Calculated properties

Calculations on thorium iridium silicide (ThIr2Si2) (I4/mmm, tetragonal) with GGA-PBEsol yield a PBEsol orientation-averaged coefficient of linear thermal expansion α at room temperature in the full quasiharmonic approximation of 7.0 ppm/K and a PBEsol percentage of the other modes' thermal expansion cancelled at room temperature by phonons that stiffen on expansion of 0.0 %.

With PBEsol, for the best-conducting or the mean polarisation, we obtain for Mg2In (I4/mmm) (wavelength: 633, thickness: 10) a lowest plasmon energy (best-conducting or mean polarization) of 11.05 eV.

With r2SCAN+rVV10, we obtain for Li3HSe (P63/mmc) a calculated energy gap of 3.67 eV.

Calculations on potassium sodium silver bromide (KNa2AgBr4) (I-4m2, tetragonal) with r2SCAN meta-GGA yield a high-frequency dielectric constant ε∞ of 3.18.